Computed values

AlRh$_{5}$Ti$_{2}$ [Pbam, no. 55]
functional: DFT (r2SCAN)
plasma frequency: 2.96 eV
RMS Fermi velocity: 2.92 ×10⁵ m/s
ρ·λ: 17.9 ×10⁻¹⁶ Ω m²
minimum plasma energy ħω_p: 2.06 eV
ω$_{p}$,max: 3.35 eV
ρλ product along the best axis: 13.6 ×10⁻¹⁶ Ω m²

Ba$_{4}$I$_{3}$Si [P2/c, no. 13]
functional: r2SCAN+rVV10
plasma frequency: 2.35 eV
RMS Fermi velocity: 4.98 ×10⁵ m/s
ρ·λ: 45.6 ×10⁻¹⁶ Ω m²
minimum plasma energy ħω_p: 2.26 eV
ω$_{p}$,max: 2.49 eV
ρλ product along the best axis: 39.8 ×10⁻¹⁶ Ω m²

CuLa$_{6}$Pd [I4/mmm, no. 139]
functional: DFT (r2SCAN)
plasma frequency: 2.81 eV
RMS Fermi velocity: 2.94 ×10⁵ m/s
ρ·λ: 20.4 ×10⁻¹⁶ Ω m²
minimum plasma energy ħω_p: 1.42 eV
ω$_{p}$,max: 3.29 eV
ρλ product along the best axis: 15.3 ×10⁻¹⁶ Ω m²

AuSbY [P6$_{3}$/mmc, no. 194]
functional: DFT (r2SCAN)
plasma frequency: 0.68 eV
RMS Fermi velocity: 3.60 ×10⁵ m/s
ρ·λ: 436 ×10⁻¹⁶ Ω m²
minimum plasma energy ħω_p: 0.60 eV
ω$_{p}$,max: 0.71 eV
ρλ product along the best axis: 404 ×10⁻¹⁶ Ω m²

GaNSc$_{3}$ [Pm$\bar{3}$m, no. 221]
functional: DFT (r2SCAN)
plasma frequency: 3.10 eV
RMS Fermi velocity: 3.75 ×10⁵ m/s
ρ·λ: 19.3 ×10⁻¹⁶ Ω m²

TaCoRuGa [F-43m]
functional: DFT (r2SCAN)
plasma frequency: 3.01 eV
RMS Fermi velocity: 3.93 ×10⁵ m/s
ρ·λ: 22.0 ×10⁻¹⁶ Ω m²

CrFe3Pd12 [P4/mmm]
functional: DFT (r2SCAN)
plasma frequency: 4.11 eV
RMS Fermi velocity: 3.73 ×10⁵ m/s
ρ·λ: 15.0 ×10⁻¹⁶ Ω m²
minimum plasma energy ħω_p: 3.87 eV
ω$_{p}$,max: 4.23 eV
ρλ product along the best axis: 13.3 ×10⁻¹⁶ Ω m²

V$_{4}$Zn [I4/mmm, no. 139]
functional: DFT (r2SCAN)
plasma frequency: 3.45 eV
RMS Fermi velocity: 2.52 ×10⁵ m/s
ρ·λ: 11.1 ×10⁻¹⁶ Ω m²
minimum plasma energy ħω_p: 2.23 eV
ω$_{p}$,max: 3.92 eV
ρλ product along the best axis: 8.60 ×10⁻¹⁶ Ω m²

Ca$_{2}$Pt$_{3}$Si$_{4}$Ta [P$\bar{4}$m2, no. 115]
functional: DFT (r2SCAN)
plasma frequency: 3.50 eV
RMS Fermi velocity: 4.53 ×10⁵ m/s
ρ·λ: 21.0 ×10⁻¹⁶ Ω m²
minimum plasma energy ħω_p: 1.30 eV
ω$_{p}$,max: 4.19 eV
ρλ product along the best axis: 15.1 ×10⁻¹⁶ Ω m²

Ga$_{2}$Si$_{2}$Zr$_{5}$ [Cmce, no. 64]
functional: DFT (r2SCAN)
plasma frequency: 2.56 eV
RMS Fermi velocity: 2.82 ×10⁵ m/s
ρ·λ: 22.9 ×10⁻¹⁶ Ω m²
minimum plasma energy ħω_p: 1.62 eV
ω$_{p}$,max: 3.04 eV
ρλ product along the best axis: 16.8 ×10⁻¹⁶ Ω m²

CLa$_{4}$O$_{3}$ [Cmmm, no. 65]
functional: DFT (r2SCAN)
plasma frequency: 4.65 eV
RMS Fermi velocity: 6.93 ×10⁵ m/s
ρ·λ: 16.3 ×10⁻¹⁶ Ω m²
minimum plasma energy ħω_p: 4.50 eV
ω$_{p}$,max: 4.81 eV
ρλ product along the best axis: 15.3 ×10⁻¹⁶ Ω m²

Al$_{3}$MnZr$_{2}$ [R$\bar{3}$m, no. 166]
functional: DFT (r2SCAN)
plasma frequency: 1.95 eV
RMS Fermi velocity: 1.83 ×10⁵ m/s
ρ·λ: 27.1 ×10⁻¹⁶ Ω m²
minimum plasma energy ħω_p: 1.73 eV
ω$_{p}$,max: 2.31 eV
ρλ product along the best axis: 20.4 ×10⁻¹⁶ Ω m²